Calculated properties

Na5CrBr8 (Cmmm) by r2SCAN + SOC -> magnetocrystalline anisotropy K 0.015 MJ/m³, E_MAE 0.037 meV per magnetic atom
Ti6Fe5Zn (Immm, #71) by r2SCAN + SOC -> magnetocrystalline anisotropy K 0.054 MJ/m³, E_MAE 0.011 meV per magnetic atom
NbTcO4 (I41md, #109) by r2SCAN + SOC -> magnetocrystalline anisotropy K 2.18 MJ/m³, E_MAE 0.92 meV per magnetic atom
RbOsBr6 (R-3m) by r2SCAN + SOC -> magnetocrystalline anisotropy K 4.08 MJ/m³, E_MAE 6.4 meV per magnetic atom
Ti6Co2Ni (Fmmm) by r2SCAN + SOC -> magnetocrystalline anisotropy K 0.0075 MJ/m³, E_MAE 0.0030 meV per magnetic atom
BiMn2Se4 (Cmcm, #63) by r2SCAN + SOC -> magnetocrystalline anisotropy K 3.08 MJ/m³, E_MAE 1.5 meV per magnetic atom, magnetocrystalline anisotropy field μ₀H_A 12 T, magnetic hardness parameter 2.97, BH_max limit 87 kJ/m³
FeRhAs (P21/m, #11) by r2SCAN + SOC -> magnetocrystalline anisotropy K 0.14 MJ/m³, E_MAE 0.036 meV per magnetic atom
Mn5Ge (Cmmm, #65) by r2SCAN + SOC -> magnetocrystalline anisotropy K 0.077 MJ/m³, E_MAE 0.0081 meV per magnetic atom
Ti5FeCo6 (Immm, #71) by r2SCAN + SOC -> magnetocrystalline anisotropy K 0.0017 MJ/m³
Rb3PbMn2Br9 (P-3m1, #164) by r2SCAN + SOC -> magnetocrystalline anisotropy K 0.0075 MJ/m³, E_MAE 0.012 meV per magnetic atom
Zr6CrRu5 (Immm, #71) by r2SCAN + SOC -> magnetocrystalline anisotropy K 0.13 MJ/m³, E_MAE 0.16 meV per magnetic atom
YFeSi3 (Cmmm, #65) by r2SCAN + SOC -> magnetocrystalline anisotropy K 0.032 MJ/m³, E_MAE 0.017 meV per magnetic atom
ScZr2Co2 (P4/mbm) by r2SCAN + SOC -> magnetocrystalline anisotropy K -0.34 MJ/m³, E_MAE -0.095 meV per magnetic atom
Cu4MnS4 (I-42m, #121) by r2SCAN + SOC -> magnetocrystalline anisotropy K -0.11 MJ/m³, E_MAE -0.10 meV per magnetic atom
Hf2TaMn9 (R-3m, #166) by r2SCAN + SOC -> magnetocrystalline anisotropy K 1.40 MJ/m³, E_MAE 0.17 meV per magnetic atom
RbSrRuO3 (C2/m, #12) by r2SCAN + SOC -> magnetocrystalline anisotropy K 0.78 MJ/m³, E_MAE 0.50 meV per magnetic atom
Ni6AlGe (P4/mmm, #123) by r2SCAN + SOC -> magnetocrystalline anisotropy K 0.0033 MJ/m³, E_MAE 0.0003 meV per magnetic atom
ThNi5 (P6/mmm, #191) by r2SCAN + SOC -> magnetocrystalline anisotropy K -0.13 MJ/m³, E_MAE -0.013 meV per magnetic atom
AlSnIrO6 (P-31c, #163) by r2SCAN + SOC -> magnetocrystalline anisotropy K 11.5 MJ/m³, E_MAE 6.8 meV per magnetic atom
MgMnAlS4 (Imma) by r2SCAN + SOC -> magnetocrystalline anisotropy K 0.066 MJ/m³, E_MAE 0.055 meV per magnetic atom, magnetocrystalline anisotropy field μ₀H_A 0.48 T, magnetic hardness parameter 0.83, BH_max limit 24 kJ/m³
CoZnAs (P4/nmm) by r2SCAN + SOC -> magnetocrystalline anisotropy K -0.33 MJ/m³, E_MAE -0.087 meV per magnetic atom
TiV2Mn3 (P4/mmm, #123) by r2SCAN + SOC -> magnetocrystalline anisotropy K 0.047 MJ/m³, E_MAE 0.0047 meV per magnetic atom
MnCu4Zn15 (P4/mmm) by r2SCAN + SOC -> magnetocrystalline anisotropy K 0.030 MJ/m³, E_MAE 0.049 meV per magnetic atom
Ca2FeSbO6 (I4/m, #87) by r2SCAN + SOC -> magnetocrystalline anisotropy K -0.23 MJ/m³, E_MAE -0.17 meV per magnetic atom
La3Co7Cu2 (R-3m) by r2SCAN + SOC -> magnetocrystalline anisotropy K 0.78 MJ/m³, E_MAE 0.13 meV per magnetic atom
MnCu6Al (P-6m2) by r2SCAN + SOC -> magnetocrystalline anisotropy K 0.065 MJ/m³, E_MAE 0.039 meV per magnetic atom
CoPdGe2 (Pmc21) by r2SCAN + SOC -> magnetocrystalline anisotropy K 0.043 MJ/m³, E_MAE 0.016 meV per magnetic atom
YFe2GeSi (I4mm) by r2SCAN + SOC -> magnetocrystalline anisotropy K -0.62 MJ/m³, E_MAE -0.16 meV per magnetic atom
CoNi5Ir6 (Immm, #71) by r2SCAN + SOC -> magnetocrystalline anisotropy K 0.70 MJ/m³, E_MAE 0.16 meV per magnetic atom
MoFeAl (I4mm, #107) by r2SCAN + SOC -> magnetocrystalline anisotropy K 0.24 MJ/m³, E_MAE 0.060 meV per magnetic atom
Nb6MnAl2 (P-62m) by r2SCAN + SOC -> magnetocrystalline anisotropy K -0.23 MJ/m³, E_MAE -0.22 meV per magnetic atom
NbFeNi (Imma, #74) by r2SCAN + SOC -> magnetocrystalline anisotropy K 0.58 MJ/m³, E_MAE 0.14 meV per magnetic atom